{"formula": "Ce6Os2Pb", "sg": "C2/m", "xc": "r²SCAN", "magnetisation [T]": 0.21, "spin polarisation at Fermi level [%]": 49}
{"formula": "KHgPuS3", "sg": "Cmcm", "xc": "r2SCAN+rVV10", "magnetisation [T]": 0.37}
{"formula": "NiFeTe", "sg": "P-3m1", "xc": "r2SCAN+rVV10", "magnetisation [T]": 0.72, "spin polarisation at Fermi level [%]": 6}
{"formula": "Zn2Ni9O13", "sg": "C2/m", "xc": "r2SCAN+U", "magnetisation [T]": 0.031, "spin polarisation at Fermi level [%]": 53}
{"formula": "TlCaCeBr6", "sg": "P-31c", "xc": "r2SCAN+U", "magnetisation [T]": 0.034}
{"formula": "hexagonal MnNiGa", "sg": "P63/mmc", "xc": "r²SCAN", "magnetisation [T]": 1.19, "spin polarisation at Fermi level [%]": -3}
{"formula": "Ni3Mn2Cr(PO4)6", "sg": "P1", "xc": "r2SCAN+U", "magnetisation [T]": 0.39, "spin polarisation at Fermi level [%]": 100}
{"formula": "Mn3Cr5O16", "sg": "Cm", "xc": "r2SCAN+U", "magnetisation [T]": 0.90, "spin polarisation at Fermi level [%]": 100}
{"formula": "Mo3Ni", "sg": "Cmmm", "xc": "r²SCAN", "magnetisation [T]": 0.015, "spin polarisation at Fermi level [%]": -3}
{"formula": "ordered Sr0.5Ca0.5Y", "sg": "P4mm", "xc": "r²SCAN", "magnetisation [T]": 0.040, "spin polarisation at Fermi level [%]": -23}
{"formula": "BaSrVF6", "sg": "P-31c", "xc": "r2SCAN+U", "magnetisation [T]": 0.21}
{"formula": "Ti6WCo5", "sg": "Immm", "xc": "r²SCAN", "magnetisation [T]": 0.22, "spin polarisation at Fermi level [%]": 61}
{"formula": "CuPdAsO6", "sg": "P-31c", "xc": "r²SCAN", "magnetisation [T]": 0.26, "spin polarisation at Fermi level [%]": -99}
{"formula": "Ca2NiTe4O10Cl2", "sg": "P-1", "xc": "r2SCAN+U", "magnetisation [T]": 0.074}
{"formula": "RbMgVI6", "sg": "C2", "xc": "r2SCAN+U+rVV10", "magnetisation [T]": 0.063}
{"formula": "La2IrAl3", "sg": "P63/mmc", "xc": "r²SCAN", "magnetisation [T]": 0.024, "spin polarisation at Fermi level [%]": 47}
{"formula": "AgRhF5", "sg": "C2/c", "xc": "r²SCAN", "magnetisation [T]": 0.12}
{"formula": "HfV2Fe9", "sg": "R-3m", "xc": "r²SCAN", "magnetisation [T]": 1.18, "spin polarisation at Fermi level [%]": -31}
{"formula": "Co2NiPt", "sg": "Pmma", "xc": "r²SCAN", "magnetisation [T]": 1.21, "spin polarisation at Fermi level [%]": -60}
{"formula": "Y2FeNi9", "sg": "Cmmm", "xc": "r²SCAN", "magnetisation [T]": 0.44, "spin polarisation at Fermi level [%]": -51}
{"formula": "La3NpO4Cl4", "sg": "P4mm", "xc": "r2SCAN+U", "magnetisation [T]": 0.20}
{"formula": "Ba2CuMgMn2F14", "sg": "P-1", "xc": "r2SCAN+U", "magnetisation [T]": 0.31}
{"formula": "YSc2S2", "sg": "R-3m", "xc": "r²SCAN", "magnetisation [T]": 0.084, "spin polarisation at Fermi level [%]": -48}
{"formula": "Sr4IrBi", "sg": "C2/c", "xc": "r²SCAN", "magnetisation [T]": 0.012}
{"formula": "NaNiUS3", "sg": "Cmcm", "xc": "r²SCAN", "magnetisation [T]": 0.093, "spin polarisation at Fermi level [%]": 100}
{"formula": "NbSI", "sg": "F-43m", "xc": "r2SCAN+rVV10", "magnetisation [T]": 0.076}
{"formula": "TiMnGa2", "sg": "P4/mmm", "xc": "r²SCAN", "magnetisation [T]": 0.65, "spin polarisation at Fermi level [%]": -29}
{"formula": "Pu(TeO3)2", "sg": "P21/c", "xc": "r²SCAN", "magnetisation [T]": 0.34}
{"formula": "Na6VF8", "sg": "Fm-3m", "xc": "r2SCAN+U", "magnetisation [T]": 0.18}
{"formula": "V2CrMn5B2", "sg": "P4/mbm", "xc": "r²SCAN", "magnetisation [T]": 0.58, "spin polarisation at Fermi level [%]": -32}
{"formula": "Ca5P3", "sg": "P63/mcm", "xc": "r²SCAN", "magnetisation [T]": 0.057, "spin polarisation at Fermi level [%]": 7}
{"formula": "Sc2Fe2GeSiB", "sg": "Cm", "xc": "r²SCAN", "magnetisation [T]": 0.012, "spin polarisation at Fermi level [%]": 13}